DFT results

Within optB88-vdW//rev-vdW-DF2, SiH3Cl adsorbed on Si-terminated MnP-structured RhSi(011) (b < a < c) precovered with 12.6 Si nm⁻² (1.58 nm² cell) (remark: the same calculation in rev-vdW-DF2 missed its lab check on clean surfaces; an adsorbed state may be short-lived; the search may have missed a lower arrangement of the layer; the clean surface was searched harder than the layer; it binds differently on the clean surface) is found to have a ΔE_ads relative to the clean surface (positive = weaker adsorption) of 0.13 eV.
Al(C2H5)3 on Al/Sc-terminated Al3Sc(111) with 5.2 preadsorbed C2H5 per nm² (1.16 nm² cell) was studied in optB88-vdW//rev-vdW-DF2 (remark: the same calculation in rev-vdW-DF2 missed its lab check on clean surfaces; it binds differently on the clean surface), where its ΔE_ads relative to the clean surface (positive = weaker adsorption) equals 0.58 eV.
Within r²SCAN+rVV10//rev-vdW-DF2, SiH3SiH2SiH2 adsorbed on Co/Si-terminated CoSi(100) precovered with 1.9 (EtCp) per nm² (1.56 nm² cell) (remark: the same calculation in rev-vdW-DF2 missed its lab check on clean surfaces; an adsorbate has partly split; an adsorbed state may be short-lived; the clean surface was searched harder than the layer; the slab's lower magnetic state isn't used; the clean surface's cell may differ in width) is found to have a ΔE_ads relative to the clean surface (positive = weaker adsorption) of 0.38 eV.
Within r²SCAN+rVV10//rev-vdW-DF2, CH2OH adsorbed on Ir(111) precovered with 1.9 acac per nm² (1.61 nm² cell, acac: acetylacetonate) (remark: the same calculation in rev-vdW-DF2 missed its lab check on clean surfaces; the clean surface's cell may differ in width) is found to have a ΔE_ads relative to the clean surface (positive = weaker adsorption) of 0.00 eV.
Mo((CH3)3CN)2(N(CH3)2)2 adsorbed on Mo(321) precovered with 7.8 H per nm² (1.67 nm² cell) was studied in RPBE//rev-vdW-DF2 (remark: the same calculation in rev-vdW-DF2 missed its lab check on clean surfaces; an adsorbed state may be short-lived), where its ΔE_ads relative to the clean surface (positive = weaker adsorption) equals 0.95 eV.
SiH3N(CH3)2 on the Si-terminated TiSi2(111) slab (Strukturbericht C54, initial Cl adatom density 10.3 per nm²) (1.36 nm² cell) was studied in rev-vdW-DF2 (remark: this method missed its lab check on clean surfaces; the surface itself rearranges; the layer rearranges into a lower form than its reference; it may split as it lands; an adsorbed state may be short-lived; the layer has a lower arrangement that the search missed; may include a further rebuilding of the surface; it binds differently on the clean surface), where its ΔE_ads relative to the clean surface (positive = weaker adsorption) equals 0.53 eV.
Within RPBE//rev-vdW-DF2, SiH2I adsorbed on I-precovered (5.2 nm⁻²) Si-terminated NbSi2(10-12) (1.53 nm² cell) (remark: the same calculation in rev-vdW-DF2 missed its lab check on clean surfaces; the surface itself rearranges; an adsorbed state may be short-lived; a bond is so stretched that an adsorbate may be little more than its pieces; the clean surface was searched harder than the layer) is found to have a ΔE_ads relative to the clean surface (positive = weaker adsorption) of 0.63 eV.
Within optB88-vdW//rev-vdW-DF2, Al(CH3)2 adsorbed on F-precovered (17.2 nm⁻²) Al-terminated Al3Ta(110) (1.4 nm² cell) (remark: the same calculation in rev-vdW-DF2 missed its lab check on clean surfaces; the surface itself rearranges; the layer rearranges into a lower form than its reference; may include a further rebuilding of the surface; the layer is metastable; it binds differently on the clean surface) is found to have a ΔE_ads relative to the clean surface (positive = weaker adsorption) of -0.76 eV.
Within rev-vdW-DF2, TiBr4 adsorbed on Al-terminated Al3Ti(110) precovered with 17.1 Al per nm² (1.4 nm² cell) (remark: this method missed its lab check on clean surfaces; the program warned about an electronic state; it binds differently on the clean surface) is found to have a ΔE_ads relative to the clean surface (positive = weaker adsorption) of 1.62 eV.
SiH2Cl2 adsorbed on Br-precovered (7.9 nm⁻²) Si-terminated TaSi2(10-12) (1.53 nm² cell) was studied in optB88-vdW//rev-vdW-DF2 (remark: the same calculation in rev-vdW-DF2 missed its lab check on clean surfaces; the surface itself rearranges; an adsorbed state may be short-lived; it may split as it lands; the layer has a lower arrangement that the search missed; may include a further rebuilding of the surface; it binds differently on the clean surface), where its ΔE_ads relative to the clean surface (positive = weaker adsorption) equals 0.30 eV.
Within rev-vdW-DF2, Ni(CO)4 on Ni/Si-terminated NiSi(111) with 3.5 preadsorbed CH3 per nm² (1.16 nm² cell) (remark: this method missed its lab check on clean surfaces; an adsorbed state may be short-lived; it binds differently on the clean surface) is found to have a ΔE_ads relative to the clean surface (positive = weaker adsorption) of 0.78 eV.
Si2Cl6 on Si-terminated IrSi(011) (cell axes b < a < c) pre-covered with 19.1 Ir/nm² (1.57 nm² cell) was studied in RPBE//rev-vdW-DF2 (remark: the same calculation in rev-vdW-DF2 missed its lab check on clean surfaces; the surface itself rearranges; it binds differently on the clean surface), where its ΔE_ads relative to the clean surface (positive = weaker adsorption) equals 0.22 eV.